hcp Ru Σ7 (21-30)[0001] symmetric tilt GB with C at the boundary, 1.64 solute atoms per nm² by r²SCAN (remark: this method missed its lab check) → segregation energy from its most stable site in bulk Ru (negative if bound) (most stable site) -1.30 eV